HSE06 predicts that La<sub>2</sub>MgO<sub>4</sub> (P4/nmm) has a theoretical energy band gap of 4.7 eV.
TASK predicts that Sn(BF<sub>4</sub>)F (P2<sub>1</sub>) has a theoretical min. direct gap minus E<sub>g</sub> (TASK mGGA) of 0.00 eV.
r2SCAN+rVV10 predicts that the (0001) surface of Na2BaO2 (P-3m1) (remark: about 0.4 eV more on a face of like energy) has a semi-local DFT ionization potential (IP) of 2.94 eV and a χ (semilocal DFT) of -0.42 eV.
r²SCAN predicts that NbCuSi (P4/nmm) has an incompressibility of 195 GPa.
r²SCAN predicts that LaPd4As2 (P42/mnm) has an elastic shear modulus of 43 GPa and a Young modulus of 117 GPa.
r2SCAN+rVV10 predicts that Cd<sub>4</sub>BeTe<sub>5</sub> (I-4) has a volume of 32 Å3/atom.
r²SCAN predicts that Bi2Sb4O13 (C2/c) has a theoretical density of 7.73 g cm⁻³, an energy relative to competing phases of 40 meV/atom and a cohesive energy of the solid of 4.16 eV/atom.
r²SCAN gives Nb<sub>2</sub>Mn<sub>2</sub>FeSi (Cmcm) a largest atomic magnetic moment of 2.31 μ_B and a magnetic energy difference ΔE = E<sub>other</sub> − E<sub>FM</sub> (lowest-energy other order) of -53 meV per magnetic atom.
r2SCAN+rVV10 predicts that Na<sub>2</sub>AgSb (Cmcm) has an enthalpy of formation of -0.4 eV/atom.
r²SCAN predicts that a (0001) slab of Cs<sub>3</sub>BiV<sub>2</sub>O<sub>8</sub> (P-3m1) has a surface energy γ of 0.3 J/m2.
r²SCAN predicts that Co<sub>17</sub>Ni<sub>12</sub> (I-43m) has an enthalpy of formation of 0.1 eV/atom.
the study of a defect in HSE06 (with r2SCAN+rVV10's lattice and size correction) gives a hydrogen interstitial in CuHgAlSe<sub>3</sub> (C222<sub>1</sub>) an E<sub>C</sub> − E<sub>D</sub> (HSE06) of 0.23 eV, an acceptor transition level of the defect above the valence band maximum (HSE06) of 1.06 eV and a deepest defect transition level measured from the nearer of the VBM and CBM (HSE06) of 0.23 eV.
HSE06+MBD-FI (on r2SCAN+rVV10's structures) predicts that beta-GaS (scheme: MBD-FI, parts: layers) has a HSE06+MBD-FI exfoliation energy of 12.6 meV Å⁻².
r2SCAN+rVV10 predicts that a (001) slab of LaVO<sub>4</sub> (I4<sub>1</sub>/a) has a VBM depth below vacuum of 7.1 eV.
r2SCAN+rVV10 gives Mg<sub>2</sub>Cd<sub>3</sub>Se<sub>5</sub> (I-4m2) a volume of 27 Å3/atom.
r²SCAN predicts that a (110) slab of RhPO<sub>4</sub> (Pnma) has a surface energy γ of 1.3 J/m2.
r²SCAN gives CaFeB4 (Pbam) a largest atomic magnetic moment of 1.29 μ_B, a saturation magnetization of 0.00 T, a spin polarization ratio at the Fermi energy (absolute value) of 0.00 % and a magnetic energy difference ΔE = E<sub>other</sub> − E<sub>FM</sub> (lowest-energy other order) of -43 meV per magnetic atom.
r²SCAN gives a (010) slab of LuHf<sub>2</sub>Pt<sub>3</sub>Sn<sub>2</sub>Bi (Imm2) (remark: may be polar) a surface energy γ of 1.5 J/m2.
r2SCAN+U predicts that Mn<sub>15</sub>O<sub>16</sub> (Cmmm) has a theoretical density of 5.19 g cm⁻³ and an energy relative to competing phases of 16 meV/atom.
r2SCAN+rVV10 predicts that a (131) slab of Sr<sub>5</sub>As<sub>2</sub>Te<sub>2</sub> (Cmcm) has a surface energy γ of 0.6 J/m2.
HSE06 predicts that Al<sub>8</sub>CO<sub>4</sub>N<sub>4</sub> (P1) has a theoretical minimum vertical gap between the valence and conduction bands of 4.94 eV.
r²SCAN gives Y<sub>8</sub>Rh<sub>3</sub>Pd<sub>21</sub> (Fm-3m) a net spin moment of 0.0 μB per atom.
r²SCAN gives In<sub>4</sub>SbAs<sub>2</sub>P (P-42m) a volume of 29 Å3/atom.
r2SCAN+U gives Al<sub>3</sub>UMo<sub>4</sub>O<sub>20</sub> (P1) a largest atomic magnetic moment of 0.77 μ_B and a saturation magnetization of 0.00 T.
r2SCAN+rVV10 predicts that antiferrodistortive SrTiO<sub>3</sub> has a theoretical density of 5.15 g cm⁻³, an energy relative to competing phases of -53 meV/atom and a cohesive energy of the solid of 6.61 eV/atom. When SrTiO3 (Pm-3m) is measured, the density is 5.117 g/cm³ (single crystal).
HSE06 predicts that CaFe2O4-type CaGa<sub>2</sub>O<sub>4</sub> has a theoretical minimum vertical gap between the valence and conduction bands of 5.19 eV, a theoretical density of 5.63 g cm⁻³ and an energy relative to competing phases of 43 meV/atom.
r²SCAN gives CdGa<sub>4</sub>S<sub>7</sub> (C2) a volume of 22 Å3/atom.
r2SCAN+rVV10 predicts that Na<sub>2</sub>SrPbSnTeSe<sub>3</sub> (R3m) has a theoretical density of 5.27 g cm⁻³, an energy relative to competing phases of 59 meV/atom and a cohesive energy of the solid of 3.49 eV/atom.
HSE06 predicts that LaCu<sub>16</sub>Be<sub>7</sub>AlGe<sub>7</sub>Se<sub>32</sub> (P-42m) has a theoretical density of 5.27 g cm⁻³ and an energy relative to competing phases of 47 meV/atom.
r²SCAN predicts that a (10-1) slab of In<sub>7</sub>GaGe<sub>7</sub>O<sub>24</sub>(CO<sub>4</sub>) (P1) has a surface energy γ of 1.1 J/m2.
a learned potential, on slabs that it relaxed and DFT didn't gives Hf<sub>6</sub>BiTe (P4/mmm) (face: (0 0 1)) an area-weighted surface energy of the Wulff shape (MLIP-relaxed slabs, no DFT relaxation) of 1.46 J/m2, a relative area of the predominant {hkl} family on the equilibrium crystal shape (ECS), from MLIP-optimized slabs without DFT reoptimization of 28 %, an equilibrium crystal shape (ECS) flatness (slabs relaxed by ML potential, not DFT) of 1.47, a Wulff shape elongation (MLIP-relaxed slabs, no DFT relaxation) of 1, a Wulff particle sphericity Ψ (surface slabs relaxed by a machine-learning force field, not DFT) of 0.92 and an A({001})/A<sub>total</sub> in the Wulff construction (slabs relaxed by MLIP only, not DFT) of 28 %.
r2SCAN+rVV10 predicts that the (001) surface of NaSr2SbTe (P4/nmm) has a VBM depth below vacuum of 3.9 eV.